Relaxed structures from a DFT study of Si2H6 adsorbed on Si-terminated tetragonal WSi2(112) precovered with 4.8 CH3 per nm²

They can include metastable forms and reference structures, such as a clean host or a free molecule. Learned potentials proposed many of the starting structures, and made any amorphous part.

A slab (C6H24Si62W24), relaxed in rev-vdW-DF2 with the first 48 atoms held:
116
Lattice="12.8777 0 0 -3.2607 9.6582 0 0 0 27.5" pbc="T T F"
Si 3.079 3.092 6
Si 9.518 3.092 6
Si -0.154 6.311 6
Si 6.285 6.311 6
Si 3.051 9.531 6
Si 9.49 9.531 6
Si 5.51 2.3 6.67
Si 11.949 2.3 6.67
Si 2.276 5.519 6.67
Si 8.715 5.519 6.67
Si -0.957 8.739 6.67
Si 5.482 8.739 6.67
W 1.479 1.485 7.322
W 7.918 1.485 7.322
W 4.685 4.705 7.322
W 11.124 4.705 7.322
W 1.451 7.924 7.322
W 7.89 7.924 7.322
Si 3.887 0.671 7.973
Si 10.326 0.671 7.973
Si 0.654 3.89 7.973
Si 7.093 3.89 7.973
Si 3.86 7.109 7.973
Si 10.299 7.109 7.973
Si 3.085 3.098 8.643
Si 9.524 3.098 8.643
Si -0.148 6.317 8.643
Si 6.29 6.317 8.643
Si 3.057 9.537 8.643
Si 9.496 9.537 8.643
W 5.493 2.283 9.294
W 11.932 2.283 9.294
W 2.26 5.503 9.294
W 8.699 5.503 9.294
W -0.973 8.722 9.294
W 5.465 8.722 9.294
Si 1.462 1.468 9.946
Si 7.901 1.468 9.946
Si 4.668 4.688 9.946
Si 11.107 4.688 9.946
Si 1.435 7.907 9.946
Si 7.874 7.907 9.946
Si 3.893 0.676 10.616
Si 10.332 0.676 10.616
Si 0.66 3.896 10.616
Si 7.099 3.896 10.616
Si 3.866 7.115 10.616
Si 10.304 7.115 10.616
W 3.085 3.1 11.258
W 9.525 3.1 11.26
W -0.148 6.319 11.262
W 6.291 6.319 11.258
W 3.058 9.539 11.258
W 9.497 9.539 11.258
Si 5.509 2.302 11.887
Si 11.946 2.303 11.889
Si 2.274 5.522 11.887
Si 8.716 5.52 11.889
Si -0.956 8.738 11.887
Si 5.482 8.74 11.887
Si 1.453 1.462 12.787
Si 7.893 1.463 12.794
Si 4.658 4.681 12.792
Si 11.099 4.683 12.802
Si 1.426 7.901 12.799
Si 7.864 7.901 12.789
W 3.906 0.692 13.137
W 10.345 0.69 13.138
W 0.674 3.908 13.143
W 7.11 3.91 13.139
W 3.88 7.13 13.136
W 10.316 7.131 13.141
Si 3.046 3.056 13.87
Si 9.483 3.06 13.873
Si -0.187 6.279 13.88
Si 6.248 6.281 13.869
Si 3.017 9.499 13.87
Si 9.453 9.498 13.868
Si 5.55 2.35 14.51
Si 12.006 2.328 14.511
Si 2.346 5.547 14.504
Si 8.735 5.587 14.51
Si -0.934 8.809 14.502
Si 5.52 8.791 14.509
C 5.531 2.336 16.414
C 11.971 2.288 16.413
C 2.399 5.536 16.406
C 8.699 5.579 16.413
C -0.948 8.849 16.403
C 5.502 8.783 16.413
H 2.088 0.215 16.742
H 3.438 5.366 16.733
H 8.533 0.138 16.779
H 11.327 1.48 16.79
H 4.81 1.607 16.811
H 0.116 2.15 16.802
H 6.539 2.089 16.787
H 5.271 3.341 16.784
H 11.595 3.253 16.787
H 1.753 4.755 16.832
H 7.932 4.894 16.803
H 9.685 5.274 16.797
H 2.083 6.521 16.786
H 8.495 6.599 16.778
H 4.76 8.077 16.813
H -1.691 8.155 16.825
H 6.502 8.507 16.786
H 0.055 8.583 16.775
H -0.768 5.711 17.38
Si -0.577 5.569 18.856
H 1.481 8.004 19.047
H 0.362 4.434 19.103
H 10.98 5.231 19.469
H -0.756 8.632 19.747
Si 0.268 7.547 19.791
H 0.649 7.307 21.215

A slab (C6H24Si62W24), relaxed in rev-vdW-DF2 with the first 48 atoms held:
116
Lattice="12.8777 0 0 -3.2607 9.6582 0 0 0 27.5" pbc="T T F"
Si 3.079 3.092 6
Si 9.518 3.092 6
Si -0.154 6.311 6
Si 6.285 6.311 6
Si 3.051 9.531 6
Si 9.49 9.531 6
Si 5.51 2.3 6.67
Si 11.949 2.3 6.67
Si 2.276 5.519 6.67
Si 8.715 5.519 6.67
Si -0.957 8.739 6.67
Si 5.482 8.739 6.67
W 1.479 1.485 7.322
W 7.918 1.485 7.322
W 4.685 4.705 7.322
W 11.124 4.705 7.322
W 1.451 7.924 7.322
W 7.89 7.924 7.322
Si 3.887 0.671 7.973
Si 10.326 0.671 7.973
Si 0.654 3.89 7.973
Si 7.093 3.89 7.973
Si 3.86 7.109 7.973
Si 10.299 7.109 7.973
Si 3.085 3.098 8.643
Si 9.524 3.098 8.643
Si -0.148 6.317 8.643
Si 6.29 6.317 8.643
Si 3.057 9.537 8.643
Si 9.496 9.537 8.643
W 5.493 2.283 9.294
W 11.932 2.283 9.294
W 2.26 5.503 9.294
W 8.699 5.503 9.294
W -0.973 8.722 9.294
W 5.465 8.722 9.294
Si 1.462 1.468 9.946
Si 7.901 1.468 9.946
Si 4.668 4.688 9.946
Si 11.107 4.688 9.946
Si 1.435 7.907 9.946
Si 7.874 7.907 9.946
Si 3.893 0.676 10.616
Si 10.332 0.676 10.616
Si 0.66 3.896 10.616
Si 7.099 3.896 10.616
Si 3.866 7.115 10.616
Si 10.304 7.115 10.616
W 3.085 3.1 11.258
W 9.524 3.1 11.259
W -0.148 6.319 11.261
W 6.292 6.319 11.258
W 3.058 9.539 11.259
W 9.497 9.538 11.258
Si 5.509 2.301 11.888
Si 11.947 2.302 11.888
Si 2.275 5.521 11.886
Si 8.716 5.52 11.889
Si -0.957 8.739 11.889
Si 5.482 8.741 11.887
Si 1.453 1.461 12.79
Si 7.893 1.463 12.794
Si 4.659 4.681 12.791
Si 11.099 4.683 12.8
Si 1.426 7.901 12.797
Si 7.865 7.901 12.791
W 3.906 0.691 13.138
W 10.345 0.69 13.138
W 0.674 3.909 13.141
W 7.111 3.91 13.139
W 3.88 7.13 13.137
W 10.317 7.13 13.14
Si 3.046 3.057 13.87
Si 9.483 3.059 13.872
Si -0.187 6.278 13.878
Si 6.249 6.28 13.87
Si 3.017 9.498 13.871
Si 9.455 9.498 13.87
Si 12.001 2.334 14.508
Si 5.55 2.351 14.51
Si 2.343 5.551 14.501
Si 8.742 5.581 14.51
Si -0.923 8.797 14.51
Si 5.526 8.786 14.508
C 5.532 2.344 16.414
C 11.967 2.309 16.41
C 2.371 5.525 16.402
C 8.72 5.574 16.412
C -0.942 8.822 16.413
C 5.515 8.777 16.412
H 3.403 5.345 16.748
H 8.523 0.126 16.78
H 2.096 0.188 16.757
H 4.809 1.619 16.815
H 11.263 1.558 16.797
H 0.099 2.094 16.795
H 6.539 2.097 16.787
H 11.669 3.305 16.773
H 5.274 3.352 16.779
H 1.713 4.739 16.799
H 7.971 4.873 16.811
H 9.716 5.29 16.786
H 2.047 6.503 16.793
H 8.498 6.59 16.778
H -1.688 8.129 16.828
H 4.791 8.053 16.815
H 0.056 8.548 16.793
H 6.523 8.525 16.781
H -0.668 5.68 17.588
H 1.43 3.034 18.94
Si -0.762 5.361 19.045
H 10.902 4.517 19.26
Si 1.153 4.23 19.793
H 2.345 5.127 19.758
H -0.934 6.641 19.797
H 0.945 3.77 21.199

A slab (C6H24Si62W24), relaxed in rev-vdW-DF2 with the first 48 atoms held:
116
Lattice="12.8777 0 0 -3.2607 9.6582 0 0 0 27.5" pbc="T T F"
Si 3.079 3.092 6
Si 9.518 3.092 6
Si -0.154 6.311 6
Si 6.285 6.311 6
Si 3.051 9.531 6
Si 9.49 9.531 6
Si 5.51 2.3 6.67
Si 11.949 2.3 6.67
Si 2.276 5.519 6.67
Si 8.715 5.519 6.67
Si -0.957 8.739 6.67
Si 5.482 8.739 6.67
W 1.479 1.485 7.322
W 7.918 1.485 7.322
W 4.685 4.705 7.322
W 11.124 4.705 7.322
W 1.451 7.924 7.322
W 7.89 7.924 7.322
Si 3.887 0.671 7.973
Si 10.326 0.671 7.973
Si 0.654 3.89 7.973
Si 7.093 3.89 7.973
Si 3.86 7.109 7.973
Si 10.299 7.109 7.973
Si 3.085 3.098 8.643
Si 9.524 3.098 8.643
Si -0.148 6.317 8.643
Si 6.29 6.317 8.643
Si 3.057 9.537 8.643
Si 9.496 9.537 8.643
W 5.493 2.283 9.294
W 11.932 2.283 9.294
W 2.26 5.503 9.294
W 8.699 5.503 9.294
W -0.973 8.722 9.294
W 5.465 8.722 9.294
Si 1.462 1.468 9.946
Si 7.901 1.468 9.946
Si 4.668 4.688 9.946
Si 11.107 4.688 9.946
Si 1.435 7.907 9.946
Si 7.874 7.907 9.946
Si 3.893 0.676 10.616
Si 10.332 0.676 10.616
Si 0.66 3.896 10.616
Si 7.099 3.896 10.616
Si 3.866 7.115 10.616
Si 10.304 7.115 10.616
W 3.085 3.1 11.258
W 9.525 3.1 11.259
W -0.148 6.319 11.261
W 6.291 6.319 11.258
W 3.059 9.539 11.259
W 9.497 9.538 11.257
Si 5.509 2.302 11.887
Si 11.947 2.302 11.889
Si 2.275 5.521 11.889
Si 8.716 5.519 11.888
Si -0.957 8.738 11.886
Si 5.481 8.74 11.887
Si 1.453 1.462 12.79
Si 7.893 1.463 12.795
Si 4.659 4.681 12.793
Si 11.099 4.682 12.8
Si 1.426 7.901 12.797
Si 7.865 7.901 12.787
W 3.907 0.692 13.137
W 10.345 0.689 13.138
W 0.674 3.909 13.141
W 7.111 3.91 13.138
W 3.879 7.13 13.138
W 10.316 7.131 13.141
Si 3.045 3.058 13.871
Si 9.483 3.06 13.873
Si -0.189 6.28 13.878
Si 6.248 6.28 13.869
Si 3.017 9.499 13.871
Si 9.454 9.498 13.868
Si 12.002 2.334 14.51
Si 5.549 2.351 14.509
Si 2.329 5.559 14.509
Si 8.733 5.588 14.509
Si -0.93 8.81 14.501
Si 5.526 8.786 14.509
C 5.537 2.341 16.412
C 11.994 2.3 16.413
C 2.352 5.544 16.412
C 8.706 5.56 16.411
C -0.96 8.843 16.402
C 5.521 8.775 16.413
H 2.115 0.216 16.744
H 8.537 0.126 16.783
H 11.294 1.548 16.806
H 4.815 1.616 16.814
H 0.132 2.077 16.778
H 6.546 2.091 16.781
H 5.283 3.348 16.781
H 11.709 3.294 16.793
H 1.662 4.795 16.827
H 7.923 4.891 16.798
H 9.687 5.217 16.776
H 3.376 5.327 16.757
H 2.072 6.541 16.79
H 8.536 6.58 16.795
H 4.794 8.056 16.817
H -1.743 8.182 16.799
H 0.02 8.525 16.794
H 6.529 8.517 16.778
H -0.799 5.787 17.528
Si -1.064 5.675 18.995
H 9.529 7.909 19.018
H 10.948 4.478 19.222
H 0.238 5.459 19.695
Si -2.123 7.601 19.815
H -1.206 8.777 19.754
H 10.353 7.385 21.237

A slab (C6H24Si62W24), relaxed in rev-vdW-DF2 with the first 48 atoms held:
116
Lattice="12.8777 0 0 -3.2607 9.6582 0 0 0 27.5" pbc="T T F"
Si 3.079 3.092 6
Si 9.518 3.092 6
Si -0.154 6.311 6
Si 6.285 6.311 6
Si 3.051 9.531 6
Si 9.49 9.531 6
Si 5.51 2.3 6.67
Si 11.949 2.3 6.67
Si 2.276 5.519 6.67
Si 8.715 5.519 6.67
Si -0.957 8.739 6.67
Si 5.482 8.739 6.67
W 1.479 1.485 7.322
W 7.918 1.485 7.322
W 4.685 4.705 7.322
W 11.124 4.705 7.322
W 1.451 7.924 7.322
W 7.89 7.924 7.322
Si 3.887 0.671 7.973
Si 10.326 0.671 7.973
Si 0.654 3.89 7.973
Si 7.093 3.89 7.973
Si 3.86 7.109 7.973
Si 10.299 7.109 7.973
Si 3.085 3.098 8.643
Si 9.524 3.098 8.643
Si -0.148 6.317 8.643
Si 6.29 6.317 8.643
Si 3.057 9.537 8.643
Si 9.496 9.537 8.643
W 5.493 2.283 9.294
W 11.932 2.283 9.294
W 2.26 5.503 9.294
W 8.699 5.503 9.294
W -0.973 8.722 9.294
W 5.465 8.722 9.294
Si 1.462 1.468 9.946
Si 7.901 1.468 9.946
Si 4.668 4.688 9.946
Si 11.107 4.688 9.946
Si 1.435 7.907 9.946
Si 7.874 7.907 9.946
Si 3.893 0.676 10.616
Si 10.332 0.676 10.616
Si 0.66 3.896 10.616
Si 7.099 3.896 10.616
Si 3.866 7.115 10.616
Si 10.304 7.115 10.616
W 3.086 3.1 11.258
W 9.524 3.1 11.261
W -0.147 6.32 11.259
W 6.291 6.319 11.257
W 3.058 9.539 11.259
W 9.497 9.539 11.258
Si 5.51 2.3 11.888
Si 11.947 2.301 11.889
Si 2.275 5.521 11.888
Si 8.716 5.519 11.886
Si -0.957 8.741 11.887
Si 5.481 8.741 11.889
Si 1.453 1.462 12.793
Si 7.893 1.463 12.8
Si 4.659 4.681 12.788
Si 11.098 4.682 12.797
Si 1.426 7.902 12.795
Si 7.864 7.9 12.791
W 3.905 0.691 13.138
W 10.346 0.689 13.141
W 0.673 3.91 13.138
W 7.111 3.911 13.141
W 3.879 7.128 13.138
W 10.318 7.131 13.137
Si 3.043 3.061 13.869
Si 9.483 3.061 13.878
Si -0.188 6.279 13.871
Si 6.248 6.278 13.868
Si 3.017 9.498 13.873
Si 9.457 9.498 13.871
Si 11.999 2.341 14.509
Si 5.529 2.367 14.508
Si 2.322 5.566 14.509
Si 8.741 5.591 14.501
Si -0.918 8.79 14.509
Si 5.536 8.773 14.511
C 5.501 2.339 16.411
C 12.019 2.326 16.412
C 2.317 5.555 16.413
C 8.713 5.622 16.402
C 5.527 8.741 16.413
C -0.93 8.781 16.412
H 8.526 6.652 16.746
H 2.076 0.129 16.78
H 8.504 0.077 16.792
H 11.327 1.579 16.826
H 4.725 1.663 16.799
H 6.485 2.004 16.777
H 0.164 2.108 16.759
H 11.74 3.324 16.79
H 5.323 3.357 16.794
H 1.592 4.834 16.818
H 7.931 4.959 16.799
H 3.325 5.298 16.777
H 9.693 5.304 16.794
H 2.07 6.564 16.783
H 4.827 7.99 16.807
H -1.652 8.055 16.814
H 0.079 8.531 16.781
H 6.543 8.517 16.778
H 8.871 2.568 17.552
Si 8.585 2.463 19.015
H 6.294 4.691 18.993
H 7.722 1.263 19.236
H 9.878 2.256 19.734
Si 7.508 4.389 19.811
H 8.423 5.567 19.759
H 7.084 4.176 21.227
